DFT results

An O atom (bonded to 2 In and 1 Zn; 3.13 Å from the defect) at an O vacancy (charge +2; the missing O was bonded to 2 In, 1 Ga and 1 Zn; nearest metals In at 2.0 Å, Zn at 2.3 Å, Ga at 2.3 Å, In at 2.7 Å and In at 3.4 Å) in amorphous In-Ga-Zn oxide (In:Ga:Zn = 4:2:3) was studied in HSE06 on r²SCAN geometries (remark: such values missed their lab check; a learned potential made the glass; the structure isn't a minimum in HSE06), where its ¹⁷O quadrupolar coupling constant C_Q equals 5.65 MHz. The band of the Ge-H stretch of GeH bonded to B, Ge and two Si (one mode per cell) at the reacting site after the step BH3(g) + H* → BH2* + H2(g) (at a surface Ge atom next to Ge) on (2×1) phase of H-covered Si(001) (cell area 2.4 nm²) was studied in r²SCAN+rVV10 (remark: the product may have lower forms), where its average length of the stretching bonds equals 1.548 angstrom and its k∥ (Cartesian, interatomic, along the bond) equals 14.4 eV/Å². An O atom (of a hydroxyl; neighbours In at 2.27 Å (which has 6 O), In at 2.28 Å (6 O), In at 2.62 Å (6 O); H at 0.972 Å; 0.97 Å from the defect) at interstitial H (charge +1; as a hydroxyl; nearest metals In at 2.6 Å, In at 2.6 Å, In at 3.0 Å, Ga at 3.2 Å and In at 3.8 Å) in amorphous 3:1:1 indium-gallium-zinc oxide was studied in HSE06 on r²SCAN geometries (remark: such values missed their lab check; a learned potential made the glass), where its ¹⁷O quadrupolar coupling constant C_Q equals -6.19 MHz and its ηQ equals 0.57. substitutional S on the Ni site at the NiAl(110)/Ru(0001) coincidence interface (occupying the Ni lattice site 1.1 Å from the boundary plane, 0.93 nm² of interface per impurity atom, 8:15 surface cell coincidence, in-plane misorientation 30°, Ru slab strained by -0.2% and -2.2%) was studied in DFT (r2SCAN) (remark: not checked against measurements; an idealized interface, with no sites tried inside the Ru), where its E_seg relative to a substitutional site in bulk NiAl (negative if bound) equals -1.72 eV. H on N's site in BN in F-43m (charge +1, 1 unpaired electron, no free-carrier scattering, 1e20 defects/cm³, 300 K, relaxation-time approximation) was studied in r²SCAN + T-matrix and Boltzmann transport (remark: this method missed its lab check on dopants that give free carriers; the defect's scattering is probably a little low; leaves out scattering by the defect's spin or reorientation), where its 50% accumulation frequency of the lattice thermal conductivity equals 6.4 THz and its phonon mean-free-path threshold below which 50% of heat conduction occurs equals 170 nm. Within PBE0-D3(BJ)//ωB97X-D3(BJ), the gas-phase ion-pair formation e⁻ + Mo(PhEt)(CO) → Mo(PhEt)⁻ + CO⁺ + e⁻ (PhEt: ethylbenzene) (remark: not checked against measurements) is found to have a thermochemical onset at 0 K of 15.65 eV. The reaction O-AlMe(OiPr)* + H2O + H2O → O-Al(OH)(OiPr)* + CH4 + H2O (co-reactant's ligand exchange; following O-H* + AlMe2(OiPr) → O-AlMe(OiPr)* + CH4; the grafted Al is bonded to one O and one OH of the surface) on α-cristobalite SiO₂(101) with single silanols (one OH per surface Si) at 4.9 per nm² (1.63 nm² surface cell) was studied in transition-state theory on ωB97M-V//r²SCAN+rVV10 with a CCSD(T) cluster correction (remark: r2SCAN+rVV10 missed its lab check on barriers), where its lg(k/s⁻¹), adsorbed state → TS, at 100 °C equals -4.7, its lg(k/s⁻¹), adsorbed state → TS, at 200 °C equals -1.1, its lg(k/s⁻¹), adsorbed state → TS, at 300 °C equals 1.2 and its lg(k/s⁻¹), adsorbed state → TS, at 400 °C equals 2.8. Within HSE06-D3(BJ)//r²SCAN+rVV10, the reaction Hf* + 4 F* + 2 CH3OH(g) → Hf vacancy + HfF2(OCH3)2(g) + 2 HF(g) at a top Hf atom (originally bonded to 5 F and 1 O) on amorphous HfO₂ surface with an F coverage of 6.7 nm⁻² (1.19 nm² surface cell) (remark: r2SCAN+rVV10 missed its lab check on which materials etch; one patch of a glass that a learned potential made; the surface is metastable, as it has a lower form) is found to have a total reaction energy per atom removed of 4.69 eV. Within HSE06 on r²SCAN geometries, the I2 stacking fault on (0001) in hexagonal InN in #186 (3% compressive strain normal to the plane, including the work done against the constant normal stress, periodic repeat of 50 Å) (remark: not checked against measurements) is found to have a computed band-gap shrinkage of 0.077 eV, a VBM shift relative to the perfect crystal of 0.030 eV, a ΔEc relative to the perfect crystal (positive = higher in energy) of -0.047 eV and a computed reference band gap, defect-free bulk of 0.820 eV. an O vacancy near the interface of Al2O3 on Al0.25Ga0.75N(0001) (1.1 Å into the amorphous Al2O3 from interface 2, the N face, (000-1), of Al0.25Ga0.75N against Al2O3, at a site bonded to 3 Al) was studied in HISS (remark: one site in one model; shallow levels aren't counted; a nearby site is lower; a lower state of another sort isn't counted; the defect moves or rebonds away from this site; a lower structure may be missing), where its energetically favoured charge state with EF at the top of the Al₀.₂₅Ga₀.₇₅N valence band equals 2 e and its stable charge state for the Fermi level at the Al₀.₂₅Ga₀.₇₅N conduction band minimum equals -1 e. Within ωB97X-D3(BJ), gaseous SiF2(SMe)⁻ (singlet, anion of: difluoro(methanethiolato)silicon) is found to have a ZPVE of 1.199 eV, a minimum harmonic frequency ω_min of 72 1/cm and a highest harmonic vibrational frequency of 3146 1/cm. Within ωB97M-V//ωB97X-D3(BJ), the gas-phase ion-pair formation e⁻ + SiF2(NiPr2) → SiF2⁻ + NiPr2⁺ (rearranged) + e⁻ (remark: not checked against measurements) is found to have a thermochemical onset at 0 K of 6.71 eV. An O vacancy (charge +1; the missing O was bonded to 1 In and 3 Zn; nearest metals In at 1.9 Å, Zn at 2.3 Å, Zn at 2.3 Å, Zn at 2.5 Å and Ga at 3.8 Å) in low-density non-crystalline InGaZnO₄ (mass density 5.24 g/cm³) was studied in LAK on r²SCAN geometries (remark: not checked against measurements; a learned potential made the glass; this form is never the stable one in HSE06), where its rms width of the whole ESR spectrum from In, Ga and H hyperfine coupling equals 311.1 mT, its standard deviation of the full EPR spectrum due to In, Ga and H hyperfine splittings excluding the largest-contributing nucleus equals 8.6 mT and its spin PR (fraction of the ~170-atom supercell) equals 0.044. Within DFT (PBEsol), polar orthorhombic (Pca21) HfO2 with Mg on 3.12% of the cation sites and compensating vacancies on 1.56% of the O sites ((001) film at +2% biaxial strain, one quasi-random Hf31MgO63 cell, single domain, axis 1 the long one and 3 along the polarization as counted from fluorite) (remark: not checked against measurements) is found to have an elastic constant C11 of 256 GPa, an elastic constant C22 of 356 GPa, an elastic constant C33 of 349 GPa, an elastic constant C23 of 107 GPa, an elastic constant C13 of 74 GPa and an elastic constant C12 of 78 GPa. Within DFT (r2SCAN), an In atom (neighbours O at 2.10, 2.14, 2.14, 2.23, 2.24 and 2.45 Å; nearest metal Ga at 3.09 Å; 2.8 Å from the defect) at interstitial H (charge 0; as H on metal; nearest metals Zn at 1.7 Å, Zn at 1.9 Å, Zn at 2.7 Å, In at 2.8 Å and Zn at 2.8 Å) in amorphous 1:3:2 indium-gallium-zinc oxide (remark: a learned potential made the glass; this form is never the stable one in HSE06) is found to have a l = 0 component of the spin population in the atom's PAW augmentation sphere of -0.001 electrons, a np↑ − np↓ within the atomic PAW sphere of -0.001 electrons and a nd↑ − nd↓ in the atom's PAW sphere of 0.000 electrons. An O atom (bonded to 4 Hf at 2.14 to 2.33 Å; 4.2 Å into the amorphous HfO2 from the electrode's outer plane) in a stack of TaN(001)–amorphous HfO₂–TaN(001) junction with O added at an areal density of 4.8 nm⁻² was studied in PBEsol ΔSCF on r²SCAN geometries (remark: atoms' shifts narrowly missed their lab check; one small model of the interface; the stack has a lower, rebuilt form; the oxide's binding energies are probably too high), where its BE(O 1s) from the Fermi level after calibration against a single measured line equals 531.28 eV. Within PBEsol + Boltzmann transport, L12 ScGa₃ in #221 (remark: the same calculation in r2SCAN missed its lab check) is found to have a λ_mfp at 295 K, from ρλ/ρe-ph of 7.65 nm and a current-weighted average mean free path of electrons at 295 K of 8.61 nm. the aqueous conversion of [MoO2(C2H2O4)(C2O4)(OH)]⁻ (distorted octahedral, singlet, ligand bound by 3 carboxyl O, protonated at carboxyl O ×2) to [MoO2(C2HO4)(C2O4)]⁻ (octahedral, singlet, ligand bound by 4 carboxyl O, protonated at carboxyl O) (balanced by liquid water; ligand, in any protonation state: oxalate) was studied in ωB97M-V/SMD//B3LYP-D4 with no outer waters (remark: not checked against measurements), where its ΔG° at 25 °C equals -18.4 kJ mol⁻¹. tetragonal LiLaBi₂ in #129 (r2SCAN-relaxed structure) was studied in PBEsol + Boltzmann transport with a constant mean free path (remark: not checked against measurements; without dispersion, so weakly bound layers or chains may lie too far apart), where its three-axis average of the transverse orbital MR at a field-mean free path product of 100 T nm equals 3.0 %, its three-axis average of the transverse orbital MR at a field-mean free path product of 1000 T nm equals 75 %, its orbital LMR at B × MFP = 100 T nm (mean of three axes) equals 1.7 % and its orbital LMR at B × MFP = 1000 T nm (mean of three axes) equals 27 %. F in an interstitial position in cubic CoAl in #221 (lowest-energy site, F coordinated by 2 Al and 2 Co, F from HF with H₂ as by-product) was studied in RPBE on rescaled r²SCAN geometries (remark: not checked against measurements; run without spin, though r2SCAN would give the crystal moments), where its energy of solution ΔE_sol (ZPE not included) equals 4.23 eV and its zero-point-corrected dissolution energy (zero-point term from r²SCAN) equals 4.19 eV. cleavage of free CH₃CF₃⁺ into CF₃ and CH₃ with the charge remaining on CF₃ (parent molecule: 1,1,1-trifluoroethane) was studied in ωB97M-V//ωB97X-D3(BJ) (remark: not checked against measurements), where its ΔE_diss(0 K) equals 1.09 eV. Within transition-state theory on r²SCAN+rVV10, the reaction O-H* + HfCp(OMe)3 → O-Hf(C5H5)(OMe)2* + MeOH (HfCp(OMe)3 = (cyclopentadienyl)trimethoxohafnium) on OH-covered wurtzite CoO(0001) (5.7 bridging OH/nm²) as a model for the native oxide on Co (10 Pa gas pressure, 1.40 nm² cell) (remark: this method missed its lab check on sticking probabilities; includes a rearrangement of the surface) is found to have an Arrhenius activation energy for reaction from the adsorbed state (250 °C) of 0.25 eV, a log10 of the forward prefactor in s⁻¹ at 250 °C, with the adsorbed state as the initial state of 14.4 and a log10(k/s⁻¹) from the adsorbed state at 250 °C of 12.0. The ligand transfer F* + HCl → Cl* + HF, which hands Cl to a top Al atom (originally bonded to 3 O and 3 F) on fluorinated α-Al₂O₃ (0001) surface with an F coverage of 15.3 nm⁻² (1.37 nm² surface cell) was studied in RPBE//r²SCAN+rVV10 (remark: r2SCAN+rVV10 missed its lab check on barriers; a lower path may exist), where its E(TS) − E(adsorbed state) equals 3.71 eV, its transition-state energy relative to the separated reactants equals 3.76 eV, its energy barrier of the back reaction from the adsorbed products equals 2.41 eV and its overall barrier including desorption (largest rise from any state to a later one) equals 3.76 eV. an isolated Na⁰–Sb⁰ atom pair (lowest electronic state found, head-on collision, vs. center-of-mass energy) was studied in scalar-relativistic r²SCAN (remark: not checked against measurements), where its internuclear separation at closest approach for E = 1000 eV equals 0.513 angstrom and its internuclear separation at closest approach for E = 3000 eV equals 0.3434 angstrom. Within r²SCAN+rVV10, the reaction Si-OH + HCl → Si-Cl + H2O of one molecule with one Si-OH bond in SiO₂ (amorphous, Si:OH = 6:1, model formula Si₃₆O₇₅H₆) (at a representative 1.62 Å Si–O bond, with the attacked Si coordinated by 4 O, and the leaving O by 1 H and 1 Si at 115° to that bond) (remark: this method missed its lab check on reaction energies; the glass is a bond-switching model) is found to have a Gibbs free energy of reaction at 25 °C with the byproduct released to the gas phase and each gas at 1 bar of 0.34 eV, a Gibbs free energy of reaction at 400 °C with the byproduct released to the gas phase and each gas at 1 bar of 0.31 eV and a Gibbs free energy of reaction at 900 °C with the byproduct released to the gas phase and each gas at 1 bar of 0.28 eV. a stack of α-In2Se3-type In2S3 (fourfold side down), α-In2Se3-type In2S3 (fourfold side down) and α-In2Se3-type In2S3 (fourfold side up) (bottom to top) in AbBcA BcCaB CbAaC stacking (stacking notation starts at the bottom, capitals mark anions) was studied in HSE06-D3(BJ) on r²SCAN+rVV10 geometries (remark: not checked against measurements), where its electrostatic potential step Δφ across the slab (vacuum above minus below) equals -1698.4 mV and its 2D electric polarization along the upward surface normal equals -15.038 pC/m. substitutional N at the Mo site 2.3 Å below the Mo/Si-terminated (110) surface of tetragonal MoSi₂ (nitrogen relaxes away from the ideal site) was studied in r²SCAN+rVV10 on rescaled rev-vdW-DF2 geometries (remark: the same calculation in rev-vdW-DF2 missed its lab check on pure metals; metastable, as the impurity lies over 1 eV lower away from the site), where its formation energy of substitutional N at the Mo site relative to NH₃(g) − 3/2 H₂(g) and Mo(s) equals 5.38 eV and its energy change on moving the impurity to this site from an equivalent site 4.6 Å below the surface equals -0.07 eV. the reaction Al(C2H5)(acac)* → Al(acac)* + C2H5* on Al/Ni-terminated NiAl(110) (acac: acetylacetonate) was studied in r²SCAN+rVV10//rev-vdW-DF2 (remark: this method puts whole depositions too far uphill), where its reaction energy with each species adsorbed separately equals 0.59 eV. The recoil ejection of Al from the surface of pristine Al(110) (kick along the outward normal to the Al atom, which has 7 Al-Al bonds to the surface and is outermost, 0.90 nm² cell at 0 K) was studied in r²SCAN molecular dynamics (remark: this method missed its lab check on differences between elements' cohesive energies), where its recoil energy threshold equals 3.97 eV and its recoil threshold energy normalised by the frozen-atom removal energy equals 1.03. The reaction Si-H* + HfCl4 → Si-Cl* + HfHCl3 on H-covered Si₀.₅Ge₀.₅(100)-(2×1) in which both atoms of every dimer carry one H each (1.22 nm² supercell) was studied in HSE06-D3(BJ)//r²SCAN+rVV10 (remark: r2SCAN+rVV10 missed its lab check on barriers; one random arrangement of the alloy), where its surface reaction barrier starting from the adsorbed state equals 1.14 eV and its transition-state energy relative to the separated reactants equals 0.39 eV. Within LAK + Landauer transport, the non-symmetric (9̄ 3 4)/(5̄ 1̄ 20) boundary between C11b WSi₂ crystallites misoriented by 60° (remark: the same calculation in r2SCAN missed its lab check on pure metals' clean boundaries; a form of nearly equal energy has another resistance; sensitive to the cell, as the crystal has few channels) is found to have a specific resistance of 15.5 fΩ m², a mean electron reflectivity seen from the (9̄ 3 4) grain of 66.6 %, a mean electron reflectivity seen from the (5̄ 1̄ 20) grain of 70.2 % and a Landauer conductance per unit area of 0.04425 ×10¹⁵ S/m². tetragonal Zr₂Ga in #140 (r2SCAN-relaxed structure) was studied in DFT (PBEsol), where its G/A (ballistic) across (001) equals 0.684 ×10¹⁵ S/m², its G/A (ballistic) across (100) equals 0.532 ×10¹⁵ S/m², its G/A (ballistic) across (110) equals 0.526 ×10¹⁵ S/m², its G/A (ballistic) across (101) equals 0.689 ×10¹⁵ S/m² and its G/A (ballistic) across (111) equals 0.656 ×10¹⁵ S/m².